First-principles data

LiPd7 in Fm-3m was studied in GGA-PBEsol, where its E_f equals -0.15 eV atom⁻¹.
Within HSE03, chalcopyrite Ga0.5In0.5As is found to have a calculated energy gap of 0.69 eV. Measurements on Ga0.5In0.5As (alloy) find a band gap of 0.8 eV (polycrystal, 100 K, direct, n = 5e16 to 2.5e18 cm-3, photoconductivity).